First-principles data

Within r²SCAN+rVV10, single Ru atom on defective monolayer h-BN (divacancy, free-standing) (remark: this method missed its lab check; the saddle is unconfirmed) is found to have a transition-state energy for penetration relative to the free atom of -7.31 eV, a transition-state energy for passing through the sheet, relative to bulk Ru of -0.63 eV and a ΔE_TS for passing through the sheet (ref. adatom on pristine sheet) of -6.42 eV. As on Si's site next to N on Si's site in diamond cubic Si [Fd-3m] (charge 0, atom: Si with 1 N at 1.83 Å and 3 Si at 2.35 to 2.43 Å, 1.8 Å from the defect) was studied in PBEsol ΔSCF on r²SCAN geometries (remark: such values missed their lab check; one k-point can split like atoms by about 0.3 eV; the frozen core may make Si's shifts 10 to 20% too large), where its Si 2p core-level shift relative to the perfect crystal equals 0.84 eV.